- trigonal ordered ZnSe0.5S0.5 [P3m1, trigonal], F(S): r2SCAN with HSE06 band edges (+/-) level relative to the valence band maximum 1.99 eV, (+/-) level's depth below the conduction band minimum 0.67 eV
- α-Mg3Bi2 [P-3m1], Mg vacancy, site 1a at 0 0 0: r2SCAN+rVV10 with HSE06 band edges (0/-) level relative to the valence band maximum 0.00 eV, (0/-) level's depth below the conduction band minimum 0.24 eV, (-/2-) level relative to the valence band maximum 0.01 eV, (-/2-) level's depth below the conduction band minimum 0.23 eV